Computed values

| Formula | Space group | Case | Method | Remark | Result |
|---|---|---|---|---|---|
| tetragonal scheelite bismuth vanadium tetraoxide | I41/a | - | DD-r2SCANH | - | calculated band gap 3.52 eV |
| Rb2LuScS4 | P2/m | - | mBEEF | - | calculated direct gap Eg,dir 2.570 eV |
| cesium lanthanum oxide CsLaO2 | P63/mmc | - | SCAN+rVV10 | - | volume per atom 20.8 Å^3/atom |
| niobium tungsten silicide NbW2Si6 | C222 | - | PBEsol+DMFT | - | largest long-lived d-shell local moment in the paramagnetic state 0.103 μ_B; largest instantaneous d-electron local moment 1.698 μ_B; mass enhancement factor 1.022 |
| Al4NP2Sb | P3m1 | on the lattice of Ga4NP2Sb | MS-PBEl | - | calculated band gap 0.00 eV |
| Cs6Br5Cl | P-62m | - | AM05 | doubtful: it includes the strain energy of another functional's geometry | E_mix (ref. CsCl and CsBr, both P63/mmc) 1.871 meV/atom |
| RhGeO4 | Cmmm | +1% uniaxial strain along [010] | hybrid DFT (HSE06) | - | volume per atom 9.9 Å^3/atom |
| Hf-Cu-Sn compound HfCuSn | P63mc | +1% uniaxial strain along [1-100] | r2SCAN+SOC | - | electronic DOS in a window of about ±0.2 eV centered on the Fermi energy 0.347 states/eV per atom |
| Hf-Cu-Al compound HfCu2Al | P63/mmc | on the lattice of TiCu2Al | DFT (PBEsol) | - | room-temperature resistivity 18.1 μΩ cm |
| ZnGa2GeN4 | I-42m | - | DFT (r2SCAN) | - | volume per atom 11.3 Å^3/atom |
| CdPbTe2 | R-3m | - | PET-OMAD-S (machine-learned potential) | without LO-TO splitting | top zone-centre optical mode 123 cm-1 |
| Sc3InGa2N6 | P3m1 | - | r2SCAN+SOC | - | E_f -1.10 eV atom⁻¹ |
| ZrMo2SiC4 | P3m1 | +0.5% biaxial strain in the (10-10) plane | TPSS | - | calculated band gap 0.00 eV |
| CdAlPSe | R3m | - | BEEF-vdW | - | calculated band gap 1.34 eV |
| BeZn4S2Se3 | R3m | - | MACE-MPA-0 (machine-learned potential) | - | bulk modulus B 64 GPa |
| MgRhSb | F-43m | - | DFT-LDA | - | E_f -0.53 eV atom⁻¹ |
| Ga2Se2Te | R-3m | - | DFT-LDA | without LO-TO splitting | top zone-centre optical mode 228 cm-1 |
| copper tantalum niobium oxide Cu4Ta3NbO12 | C2 | - | MACE-MPA-0 (machine-learned potential) | - | volume per atom 14.6 Å^3/atom |
| Fr3OI | P63/mmc | - | DFT (PBEsol) | - | E_f -1.30 eV atom⁻¹ |
| Sc3Ru2Si | P4/mmm | - | DFT (r2SCAN) | - | electronic DOS in a window of about ±0.2 eV centered on the Fermi energy 0.362 states/eV per atom; intraband plasma frequency ωp (isotropic average) 4.903 eV; ωp (basal plane) 5.557 eV; unscreened plasma frequency along c 3.221 eV; (ρλ)_avg over directions 13.69 10⁻¹⁶ Ω m²; ρλ figure of merit for basal-plane transport 10.74 10⁻¹⁶ Ω m² |
| magnesium zinc arsenide MgZn2As2 | P-3m1 | on the lattice of MgZn2P2 | evGW0@r2SCAN | - | calculated direct gap Eg,dir 1.999 eV |
| Sc-Hf-Zr-Co compound Sc4HfZrCo6 | I4/mmm | - | DFT (r2SCAN) | - | volume per atom 15.8 Å^3/atom |
| Rh-Pd-Ga compound Rh3PdGa2 | P2/m | - | SevenNet-l3i5 (machine-learned potential) | - | lowest q = 0 optical phonon frequency ν_opt (minus sign if imaginary) 52.43 cm-1 |
| TiTa4 | R-3m | - | DFT (r2SCAN) | - | electronic DOS in a window of about ±0.2 eV centered on the Fermi energy 1.476 states/eV per atom |
| K3Sr3P2Sb | P-62m | - | evGW0@r2SCAN | - | calculated band gap 1.32 eV |
| Mg-Ni-Cu-Zn compound MgNiCuZn | F-43m | at 10 GPa | DFT (PBEsol) | - | electronic DOS in a window of about ±0.2 eV centered on the Fermi energy 0.388 states/eV per atom; average vF 8.210 10⁵ m/s |
| Na2CaSnCl6 | R3 | - | DFT (PBEsol) | - | electron band mass 1.48 m0 |
| strontium platinum silver germanide SrPtAgGe2 | F222 | - | DFT (r2SCAN) | - | calculated band gap 0.00 eV |
| Ca-Zn-Sn compound CaZn2Sn | Fm-3m | - | DFT (PBEsol) | - | room-temperature resistivity 17.0 μΩ cm |
| Mg4ZnO5 | I4/m | - | MACE-MPA-0 (machine-learned potential) | - | G_Hill 101.9 GPa; Young's modulus E in the Hill approximation 250.4 GPa; νH 0.229; polycrystalline P-wave velocity 8.366 km s⁻¹; vt (polycrystal) 4.963 km s⁻¹; θD from the mean sound velocity 766.3 K |
| Ti-Ta-Mo compound TiTa4Mo | C2/m | -1.5% uniaxial strain along [100] | DFT (r2SCAN) | without LO-TO splitting | top zone-centre optical mode 241 cm-1 |
| Na2CdZn3AlGaSe8 | P1 | on the lattice of Na2CdZn3AlGaS8 | hybrid DFT (HSE06) | doubtful: this method may have relaxed the cell to another structure than the given one | calculated band gap 2.99 eV |